Relaxed structures from a DFT study of Si on C's site at the 90° Shockley partial in C (Fd-3m)

They can include metastable forms and reference structures, such as a clean host or a free molecule. Learned potentials proposed many of the starting structures, and made any amorphous part.

The defect in the dipole's cell (C575Si), relaxed in r2SCAN:
576
Lattice="12.3639 -12.4029 0.0097 13.8274 12.4029 -0.0127 0 0 10.0687" pbc="T T T"
C 12.921 -10.57 0.016
C 14.334 -10.039 0.017
C 9.909 -8.523 0.013
C 14.275 -8.495 0.013
C 11.36 -7.993 0.013
C 15.699 -7.964 0.009
C 6.919 -6.462 0.012
C 11.337 -6.441 0.01
C 15.686 -6.438 0.008
C 8.393 -5.927 0.004
C 12.795 -5.927 0.01
C 17.128 -5.933 0.003
C 12.815 -4.382 0.009
C 17.145 -4.412 0.01
C 14.278 -3.874 0.009
C 18.592 -3.927 0.024
C 5.402 -3.849 0.004
C 9.895 -3.844 0.005
C 22.851 -2.42 0.011
C 9.957 -2.29 0.008
C 14.335 -2.329 0.015
C 2.362 -1.815 0.016
C 11.473 -1.791 0.007
C 15.792 -1.832 0.015
C 2.196 -0.248 0.033
C 11.627 -0.245 0.017
C 0.707 0.264 0.016
C 4.98 0.315 0.046
C 13.113 0.261 0.003
C 13.254 1.807 0.005
C 22.371 1.765 0.009
C 4.833 1.889 0.007
C 8.998 1.926 0.018
C 19.257 2.238 0.037
C 14.743 2.317 0.001
C 23.808 2.33 0.006
C 10.431 2.375 0.006
C 19.266 3.82 0.017
C 10.488 3.9 0.005
C 14.816 3.862 0.002
C 11.934 4.395 0.003
C 16.301 4.369 0.002
C 20.755 4.353 0.006
C 7.644 5.931 0.005
C 11.958 5.926 0.003
C 16.319 5.924 0.001
C 9.084 6.432 0.013
C 13.403 6.441 0
C 17.789 6.445 0.003
C 9.082 7.944 0.025
C 13.386 7.982 -0.001
C 17.768 8.01 -0.002
C 10.511 8.461 0.001
C 14.824 8.506 -0.001
C 14.76 10.053 -0.001
C 11.872 10.542 -0.002
C 18.626 -2.385 0.071
C 20.082 -1.925 0.12
C 8.775 0.444 0.173
C 20.408 -0.446 0.412
C 7.273 0.455 0.843
C 21.902 -0.443 1.091
C 6.946 1.94 1.139
C 7.661 -3.815 1.234
C 7.673 -2.234 1.203
C 9.261 -1.742 1.249
C 18.098 -0.308 1.236
C 15.289 0.248 1.242
C 24.743 0.246 1.25
C 8.328 2.47 1.25
C 5.481 4.455 1.231
C 10.749 -10.587 1.271
C 12.174 -10.052 1.273
C 12.105 -8.506 1.271
C 16.424 -8.472 1.262
C 9.146 -8.027 1.271
C 13.542 -7.983 1.27
C 9.127 -6.451 1.266
C 13.522 -6.441 1.268
C 17.842 -6.442 1.255
C 19.287 -5.961 1.267
C 6.179 -5.938 1.27
C 10.6 -5.927 1.268
C 14.968 -5.927 1.266
C 19.292 -4.459 1.277
C 10.615 -4.367 1.267
C 14.988 -4.392 1.266
C 6.17 -4.348 1.26
C 20.724 -3.967 1.313
C 12.098 -3.862 1.268
C 16.44 -3.894 1.266
C 16.496 -2.355 1.268
C 3.132 -2.321 1.275
C 12.163 -2.314 1.27
C 17.956 -1.877 1.294
C 22.126 -1.941 1.263
C 4.59 -1.762 1.283
C 13.648 -1.808 1.267
C 13.791 -0.261 1.258
C 4.436 -0.201 1.343
C 9.515 -0.193 1.311
C 2.891 0.292 1.304
C 10.972 0.281 1.283
C 19.903 1.704 1.335
C 11.102 1.831 1.268
C 15.445 1.791 1.255
C 2.711 1.854 1.269
C 21.536 2.222 1.271
C 12.566 2.33 1.264
C 16.975 2.29 1.257
C 4.1 2.401 1.26
C 17.029 3.844 1.261
C 21.492 3.82 1.262
C 12.637 3.872 1.262
C 8.349 3.953 1.26
C 18.528 4.344 1.274
C 9.787 4.423 1.263
C 14.103 4.382 1.26
C 9.803 5.934 1.268
C 14.127 5.926 1.259
C 18.533 5.926 1.264
C 11.24 6.438 1.263
C 15.587 6.444 1.259
C 11.229 7.964 1.262
C 15.568 7.996 1.258
C 12.654 8.492 1.258
C 17.022 8.528 1.258
C 12.601 10.034 1.255
C 14.009 10.567 1.257
C 13.857 12.137 1.256
C 20.725 -2.468 1.351
C 19.554 0.165 1.469
C 7.37 -0.162 2.317
C 22.494 0.2 2.443
C 6.205 2.467 2.435
C 12.925 -10.569 2.532
C 14.336 -10.036 2.534
C 9.904 -8.528 2.527
C 14.275 -8.495 2.529
C 11.358 -7.996 2.528
C 15.699 -7.97 2.525
C 6.918 -6.464 2.528
C 11.336 -6.443 2.526
C 15.685 -6.444 2.523
C 8.39 -5.925 2.521
C 12.796 -5.928 2.526
C 17.123 -5.94 2.517
C 12.815 -4.382 2.525
C 17.136 -4.429 2.522
C 8.394 -4.341 2.512
C 18.576 -3.962 2.526
C 14.28 -3.874 2.523
C 5.433 -3.818 2.523
C 9.888 -3.838 2.526
C 18.594 -2.472 2.535
C 22.832 -2.404 2.527
C 9.939 -2.279 2.53
C 14.345 -2.331 2.52
C 5.392 -2.221 2.515
C 2.355 -1.817 2.529
C 11.463 -1.787 2.532
C 15.81 -1.831 2.516
C 7.02 -1.7 2.451
C 15.942 -0.279 2.501
C 24.04 -0.293 2.482
C 2.19 -0.247 2.538
C 11.619 -0.243 2.546
C 17.402 0.2 2.472
C 0.713 0.264 2.522
C 13.114 0.264 2.529
C 17.655 1.75 2.534
C 13.255 1.808 2.522
C 22.337 1.762 2.503
C 4.808 1.939 2.526
C 8.967 1.873 2.516
C 14.746 2.318 2.517
C 23.797 2.321 2.511
C 10.417 2.352 2.524
C 10.48 3.889 2.521
C 14.818 3.864 2.517
C 6.203 3.962 2.472
C 20.755 4.349 2.526
C 7.634 4.449 2.509
C 11.931 4.388 2.52
C 16.303 4.373 2.517
C 11.956 5.922 2.519
C 16.321 5.93 2.516
C 7.64 5.95 2.519
C 9.084 6.435 2.53
C 13.401 6.439 2.518
C 17.796 6.452 2.519
C 9.081 7.942 2.544
C 13.385 7.98 2.516
C 17.779 8.027 2.515
C 10.504 8.467 2.524
C 14.822 8.504 2.515
C 14.758 10.051 2.513
C 11.857 10.547 2.508
C 19.98 -1.942 2.645
C 8.822 0.314 2.553
C 19.249 2.238 2.581
C 19.261 3.818 2.551
C 5.029 0.443 2.698
C 19.651 -0.453 2.94
C 6.52 0.45 3.376
C 18.144 -0.437 3.604
C 17.923 -1.926 3.743
C 21.949 -0.317 3.737
C 6.849 1.928 3.67
C 10.74 -10.59 3.783
C 12.17 -10.054 3.788
C 12.103 -8.508 3.787
C 16.422 -8.467 3.788
C 9.156 -8.01 3.787
C 13.54 -7.985 3.787
C 9.134 -6.444 3.782
C 13.521 -6.443 3.785
C 17.844 -6.442 3.773
C 19.287 -5.954 3.785
C 6.178 -5.939 3.786
C 10.603 -5.924 3.784
C 14.966 -5.93 3.782
C 6.169 -4.351 3.78
C 10.618 -4.367 3.782
C 14.985 -4.398 3.781
C 19.293 -4.448 3.793
C 20.728 -3.957 3.818
C 12.101 -3.861 3.782
C 16.432 -3.904 3.778
C 7.657 -3.816 3.77
C 16.483 -2.377 3.773
C 20.723 -2.449 3.849
C 3.122 -2.33 3.781
C 12.167 -2.315 3.782
C 7.665 -2.231 3.752
C 22.1 -1.893 3.776
C 4.559 -1.763 3.779
C 13.652 -1.807 3.776
C 9.222 -1.743 3.809
C 13.796 -0.259 3.78
C 4.287 -0.194 3.841
C 15.282 0.25 3.764
C 24.735 0.246 3.753
C 2.842 0.285 3.807
C 10.923 0.288 3.818
C 11.093 1.831 3.788
C 15.438 1.796 3.776
C 2.707 1.857 3.786
C 12.564 2.328 3.781
C 16.957 2.304 3.771
C 21.583 2.293 3.791
C 4.099 2.417 3.786
C 8.293 2.388 3.757
C 21.523 3.849 3.781
C 8.332 3.915 3.764
C 12.637 3.871 3.779
C 17.023 3.852 3.776
C 9.778 4.404 3.777
C 14.103 4.381 3.777
C 18.523 4.354 3.791
C 5.484 4.451 3.751
C 9.797 5.924 3.782
C 14.126 5.925 3.776
C 18.531 5.93 3.781
C 11.239 6.431 3.777
C 15.586 6.442 3.776
C 11.229 7.957 3.775
C 15.566 7.993 3.773
C 12.653 8.491 3.772
C 17.017 8.523 3.773
C 12.6 10.036 3.767
C 14.011 10.567 3.769
C 13.86 12.137 3.76
C 9.369 -0.197 3.858
C 20.128 1.728 3.856
C 20.499 0.18 3.986
C 6.428 -0.18 4.83
C 17.541 0.234 4.943
C 9.908 -8.524 5.047
C 14.275 -8.495 5.046
C 11.359 -7.994 5.046
C 15.699 -7.964 5.043
C 6.919 -6.462 5.046
C 11.337 -6.442 5.044
C 15.686 -6.438 5.041
C 8.393 -5.928 5.038
C 12.795 -5.927 5.043
C 17.128 -5.934 5.033
C 8.399 -4.35 5.028
C 12.815 -4.381 5.042
C 17.145 -4.412 5.037
C 14.279 -3.874 5.038
C 18.591 -3.927 5.045
C 5.402 -3.849 5.038
C 9.895 -3.844 5.04
C 18.624 -2.381 5.013
C 22.844 -2.421 5.025
C 5.343 -2.293 5.028
C 9.957 -2.29 5.042
C 14.338 -2.328 5.029
C 2.362 -1.815 5.05
C 11.474 -1.791 5.041
C 15.796 -1.831 5.015
C 6.796 -1.726 4.963
C 15.982 -0.28 4.994
C 24.09 -0.288 5.012
C 22.642 0.193 4.978
C 0.707 0.264 5.05
C 13.113 0.261 5.037
C 13.254 1.807 5.039
C 17.69 1.763 4.998
C 22.369 1.763 5.04
C 4.833 1.889 5.041
C 14.743 2.317 5.034
C 23.806 2.329 5.039
C 6.207 2.445 4.966
C 10.431 2.375 5.04
C 19.266 3.82 5.048
C 6.198 3.949 4.998
C 10.488 3.9 5.039
C 14.816 3.862 5.036
C 7.635 4.432 5.017
C 11.934 4.395 5.037
C 16.301 4.37 5.036
C 20.755 4.353 5.04
C 7.644 5.929 5.023
C 11.957 5.926 5.036
C 16.319 5.925 5.036
C 9.084 6.431 5.042
C 13.402 6.441 5.034
C 17.789 6.445 5.038
C 13.386 7.982 5.033
C 17.768 8.01 5.033
C 10.509 8.46 5.029
C 14.823 8.506 5.032
C 14.76 10.053 5.032
C 11.867 10.542 5.019
C 12.921 -10.57 5.05
C 14.334 -10.039 5.051
C 20.08 -1.928 5.14
C 2.196 -0.248 5.067
C 11.627 -0.245 5.051
C 4.98 0.315 5.081
C 8.999 1.926 5.051
C 19.256 2.239 5.064
C 9.081 7.943 5.055
C 8.775 0.444 5.208
C 20.407 -0.449 5.437
C 7.273 0.455 5.877
C 21.905 -0.448 6.119
C 7.673 -2.234 6.238
C 17.886 -1.789 6.15
C 18.081 -0.272 6.231
C 6.946 1.94 6.173
C 10.747 -10.588 6.304
C 12.173 -10.053 6.307
C 12.105 -8.507 6.305
C 16.422 -8.476 6.295
C 9.146 -8.027 6.305
C 13.541 -7.985 6.304
C 9.127 -6.451 6.3
C 17.839 -6.452 6.284
C 13.521 -6.442 6.301
C 19.296 -5.986 6.28
C 6.179 -5.938 6.305
C 10.601 -5.927 6.303
C 14.966 -5.93 6.299
C 19.301 -4.5 6.293
C 10.616 -4.367 6.301
C 14.988 -4.392 6.297
C 6.17 -4.348 6.294
C 20.73 -3.974 6.345
C 12.101 -3.861 6.302
C 16.44 -3.897 6.292
C 7.661 -3.815 6.268
C 3.131 -2.322 6.309
C 12.167 -2.314 6.302
C 16.474 -2.341 6.265
C 22.147 -1.945 6.276
C 4.59 -1.762 6.317
C 13.656 -1.807 6.295
C 9.262 -1.742 6.284
C 13.795 -0.262 6.289
C 9.516 -0.192 6.346
C 15.292 0.246 6.272
C 24.741 0.244 6.282
C 2.891 0.291 6.338
C 10.973 0.281 6.317
C 11.102 1.831 6.303
C 15.447 1.789 6.287
C 2.711 1.852 6.303
C 21.535 2.221 6.304
C 12.567 2.33 6.299
C 16.976 2.286 6.286
C 4.099 2.399 6.293
C 8.328 2.47 6.282
C 17.03 3.841 6.293
C 21.492 3.819 6.296
C 12.637 3.872 6.296
C 8.349 3.954 6.291
C 18.528 4.342 6.308
C 5.48 4.45 6.263
C 9.787 4.423 6.296
C 14.103 4.381 6.295
C 9.803 5.934 6.301
C 14.126 5.926 6.294
C 18.533 5.926 6.298
C 11.24 6.439 6.296
C 15.587 6.443 6.293
C 11.229 7.965 6.294
C 15.567 7.995 6.292
C 12.653 8.492 6.291
C 17.021 8.528 6.293
C 12.597 10.033 6.285
C 14.007 10.566 6.288
C 13.855 12.136 6.288
C 20.758 -2.467 6.368
C 4.436 -0.201 6.378
C 19.902 1.705 6.364
C 19.553 0.173 6.488
C 7.37 -0.161 7.351
C 8.395 -4.341 7.546
C 5.391 -2.221 7.549
C 7.02 -1.7 7.485
C 15.942 -0.277 7.536
C 24.041 -0.295 7.517
C 17.401 0.201 7.507
C 22.497 0.196 7.479
C 22.337 1.76 7.537
C 23.796 2.32 7.545
C 6.205 2.466 7.469
C 6.202 3.961 7.506
C 7.635 4.446 7.543
C 17.779 8.027 7.549
C 14.821 8.504 7.549
C 14.756 10.05 7.547
C 11.86 10.545 7.542
C 12.923 -10.571 7.566
C 14.333 -10.039 7.569
C 9.904 -8.529 7.562
C 14.272 -8.501 7.563
C 11.358 -7.997 7.562
C 15.693 -7.979 7.559
C 6.918 -6.464 7.562
C 15.675 -6.46 7.558
C 11.336 -6.443 7.561
C 17.102 -5.968 7.552
C 8.39 -5.925 7.555
C 12.796 -5.928 7.56
C 17.118 -4.471 7.556
C 12.817 -4.382 7.559
C 18.576 -4.143 7.556
C 14.283 -3.874 7.557
C 5.433 -3.819 7.558
C 9.89 -3.838 7.56
Si 18.592 -2.46 7.557
C 22.84 -2.407 7.562
C 9.942 -2.279 7.565
C 14.349 -2.33 7.555
C 2.353 -1.817 7.563
C 11.468 -1.787 7.566
C 15.812 -1.826 7.552
C 2.189 -0.248 7.572
C 11.621 -0.244 7.58
C 0.711 0.263 7.556
C 8.823 0.315 7.587
C 13.118 0.262 7.564
C 17.656 1.747 7.57
C 13.257 1.807 7.557
C 4.807 1.939 7.56
C 8.967 1.875 7.551
C 19.249 2.237 7.616
C 14.748 2.315 7.551
C 10.417 2.352 7.558
C 19.262 3.816 7.585
C 10.479 3.889 7.555
C 14.819 3.862 7.552
C 20.755 4.348 7.56
C 11.931 4.388 7.554
C 16.304 4.369 7.552
C 7.644 5.942 7.554
C 11.955 5.922 7.554
C 16.322 5.928 7.551
C 9.085 6.433 7.565
C 13.401 6.439 7.552
C 17.796 6.451 7.554
C 9.085 7.94 7.579
C 13.385 7.98 7.55
C 10.507 8.466 7.559
C 20.167 -1.864 7.685
C 5.029 0.443 7.732
C 19.694 -0.437 7.962
C 6.52 0.45 8.41
C 18.123 -0.419 8.678
C 6.849 1.929 8.705
C 10.739 -10.59 8.818
C 12.169 -10.055 8.822
C 12.103 -8.509 8.822
C 16.42 -8.47 8.823
C 9.157 -8.009 8.822
C 13.539 -7.987 8.822
C 17.842 -6.45 8.812
C 9.135 -6.444 8.816
C 13.52 -6.445 8.82
C 19.296 -5.975 8.838
C 6.178 -5.94 8.82
C 10.604 -5.923 8.818
C 14.963 -5.934 8.818
C 19.302 -4.482 8.844
C 6.169 -4.351 8.814
C 10.619 -4.367 8.817
C 14.984 -4.4 8.819
C 12.103 -3.861 8.817
C 16.43 -3.908 8.821
C 7.657 -3.816 8.804
C 16.455 -2.37 8.846
C 3.121 -2.331 8.815
C 12.171 -2.315 8.818
C 7.665 -2.231 8.786
C 22.134 -1.896 8.84
C 4.558 -1.763 8.813
C 13.658 -1.807 8.816
C 9.223 -1.742 8.843
C 13.799 -0.261 8.817
C 21.961 -0.313 8.783
C 15.286 0.247 8.805
C 24.736 0.245 8.789
C 2.841 0.285 8.841
C 11.093 1.831 8.822
C 15.441 1.793 8.813
C 2.706 1.856 8.821
C 12.565 2.328 8.815
C 16.96 2.295 8.813
C 21.585 2.296 8.828
C 4.099 2.415 8.821
C 8.292 2.389 8.793
C 17.025 3.847 8.814
C 8.331 3.917 8.802
C 12.637 3.871 8.813
C 21.525 3.85 8.816
C 5.483 4.447 8.788
C 9.777 4.405 8.813
C 14.104 4.38 8.811
C 18.523 4.352 8.826
C 9.797 5.924 8.819
C 14.126 5.925 8.81
C 18.531 5.928 8.816
C 11.238 6.432 8.813
C 15.586 6.441 8.81
C 11.229 7.958 8.812
C 15.566 7.992 8.808
C 12.653 8.491 8.808
C 17.017 8.523 8.807
C 12.6 10.035 8.805
C 14.01 10.567 8.805
C 13.86 12.136 8.795
C 20.736 -3.958 8.855
C 20.768 -2.44 8.907
C 4.287 -0.194 8.875
C 9.369 -0.197 8.892
C 10.924 0.288 8.852
C 20.13 1.733 8.896
C 17.851 -1.865 8.96
C 20.507 0.196 9.03
C 6.428 -0.18 9.865
C 6.796 -1.726 9.997
C 15.981 -0.282 10.044
C 17.544 0.223 10.01
C 22.647 0.196 10.019
C 6.207 2.446 10.002
C 6.198 3.949 10.037
C 8.399 -4.35 10.062
C 5.343 -2.293 10.062
C 24.093 -0.287 10.052
C 17.692 1.757 10.053
C 7.635 4.433 10.062
